First-principles data

According to HSE06-D3(BJ)//r2SCAN+rVV10, the reaction MoO2Cl2 → MoO2Cl* + Cl* (dissociative adsorption) on bare Si(100), with buckled dimers (p(2×2)) (1.18 nm² cell) (remark: not checked against measurements; a more strongly bound state lies off this path; an electron probably moves on adsorption; the surface has already gained unpaired spins) has an adsorption energy before reaction (negative if bound) of -2.92 eV.

At the HSE06-D3(BJ)//r2SCAN+rVV10 level, the reaction Si2H6(g) → SiH3* + SiH3* (dissociative adsorption; the two halves go to the two atoms of one dimer) at whichever two nearby dimer atoms give the lowest path (bare Ge and bare Ge) on clean Ge(001)-(2×1) under −1.5% biaxial strain (periodic surface cell, 2.48 nm²) (remark: not checked against measurements) shows an adsorption energy before reaction (negative if bound) of -0.76 eV and a reaction energy (from the separated reactants to the product) of -2.12 eV.

According to ωB97M-V//r2SCAN+rVV10, the etch step HCl(g) → Cl (held as an anion, near the surface but with no covalent bond to it) + H (on 1 OH) (HCl splitting its H-Cl bond, starting over Al and O) on OH-covered amorphous Al<sub>2</sub>O<sub>3</sub> (7.2 nm⁻²) (1.11 nm^2 surface supercell) (remark: not checked against measurements; one patch of a glass that a learned potential made; the surface is metastable, as it has a lower form) has an adsorption energy before reaction (negative if bound) of -0.46 eV and a reaction energy (from the separated reactants to the product) of -1.31 eV.

At the HSE06-D3(BJ)//r2SCAN+rVV10 level, the ligand transfer F* + HCOOH → HCOO* + HF, which hands HCOO to a top Zn atom (originally bonded to 4 F and 1 O) on fluorinated (10-10) facet of wurtzite-phase ZnO carrying 11.9 F per square nanometre (1.34 nm^2 surface supercell) (remark: not checked against measurements; the surface is metastable, as it has a lower form) shows an adsorption energy before reaction (negative if bound) of -1.02 eV, a reaction energy (from the separated reactants to the separated products) of -0.17 eV, a reaction energy (from the separated reactants to the adsorbed products, before desorption) of -0.52 eV and a desorption energy of the gaseous product of 0.35 eV.

At the r2SCAN+rVV10 level, the etch step (*Ge)Si(OH)3 + H2O(g) → *GeH + Si(OH)4(g) (H2O breaking the last Si-Ge back bond; once the site has reacted with 2 H2O) on (100) surface of Si<sub>0.5</sub>Ge<sub>0.5</sub> in the 2×1 reconstruction with one H at each end of every dimer (initial d(Si-O) = 1.63, 1.64, 1.64 Å and d(Si-Ge) = 2.39 Å at the reacting Si, 2.39 Å bond broken, cell area 1.22 nm²) (remark: not checked against measurements; one random arrangement of the alloy) shows an adsorption energy before reaction (negative if bound) of -0.48 eV.

According to rev-vdW-DF2//r2SCAN+rVV10, the reaction SiF4(g) → SiF3* + F* (dissociative adsorption; SiF3 goes to the C atom and F to the Si atom) at an atom of a step's edge and a top atom bonded to it (bare C and bare Si) on bilayer-stepped 4H-SiC(0001), otherwise H-saturated (periodic surface cell, 2.62 nm²) (remark: not checked against measurements) has an adsorption energy before reaction (negative if bound) of -0.28 eV and a reaction energy (from the separated reactants to the product) of -2.40 eV.

According to HSE06-D3(BJ)//r2SCAN+rVV10, the etch step (*O)Si(OH)3 + H2O(g) → *OH + Si(OH)4(g) (H2O breaking the last Si-O back bond, with a neighbouring group of the surface as the proton's relay; once the site has reacted with 2 H2O) on amorphous SiO<sub>2</sub> with a surface OH concentration of 4.1 × 10¹⁴ cm⁻² (four-coordinate Si site, Si-O = 1.62/1.63/1.63/1.63 Å in the initial state, 1.63 Å bond dissociates, 1.45 nm² periodic cell) (remark: not checked against measurements; one patch of a glass that a learned potential made; one site of one small amorphous model; the surface is metastable, as it has a lower form) has an adsorption energy before reaction (negative if bound) of -0.71 eV, a reaction energy (from the separated reactants to the separated products) of 0.80 eV, a reaction energy (from the separated reactants to the adsorbed products, before desorption) of -0.14 eV and a desorption energy of the gaseous product of 0.94 eV.

At the RPBE//r2SCAN+rVV10 level, the reaction N-H* + HfCl4 → N-HfCl3* + HCl (first ligand exchange) on amorphous Si3N4 with 4.3 NH2 and 4.3 NH per nm² (periodic surface cell, 1.16 nm²) (remark: not checked against measurements; one patch of a glass that a learned potential made) shows an adsorption energy before reaction (negative if bound) of -0.34 eV.

At the r2SCAN+rVV10 level, the ligand transfer O* + COF2 → O-COF* + F*, which hands F to a top Hf atom (originally bonded to 6 O) on bare monoclinic HfO2(-111) (1.31 nm² cell) (remark: not checked against measurements) shows an adsorption energy before reaction (negative if bound) of -0.85 eV and a reaction energy (from the separated reactants to the product) of -3.14 eV.

At the rev-vdW-DF2//r2SCAN+rVV10 level, the ligand transfer O* + Hhfac → O-H* + hfac*, which hands hfac to a top In atom (originally bonded to 5 O) on clean In<sub>2</sub>O<sub>3</sub>(111) slab with the bixbyite structure (1.78 nm^2 surface supercell) (remark: not checked against measurements) shows an adsorption energy before reaction (negative if bound) of -0.76 eV, a reaction energy (from the separated reactants to the product) of -1.70 eV and a reaction energy (from the separated reactants to the product, in the surface's lowest form found) of -1.76 eV.

According to rev-vdW-DF2//r2SCAN+rVV10, the etch step HF(g) → F (on 3 Re) + H (on 3 Re) (HF breaking its H-F bond) on bare Re(0001) surface (1.05 nm^2 surface supercell) (remark: not checked against measurements) has an adsorption energy before reaction (negative if bound) of -0.22 eV and a reaction energy (from the separated reactants to the product) of -1.20 eV.

At the r2SCAN+rVV10 level, the reaction OH* + CF3COOH → O2CCF3* + H2O (surface group's replacement) on hydroxylated β-Ga<sub>2</sub>O<sub>3</sub>(010) with 5.8 terminal and 5.8 bridging OH/nm² (periodic surface cell, 1.37 nm²) (remark: not checked against measurements) shows an adsorption energy before reaction (negative if bound) of -1.09 eV, a reaction energy (from the separated reactants to the separated products) of -0.57 eV, a reaction energy (from the separated reactants to the separated products, at the best site found) of -0.67 eV, a reaction energy (from the separated reactants to the adsorbed products, before desorption) of -1.49 eV and a desorption energy of the gaseous product of 0.91 eV.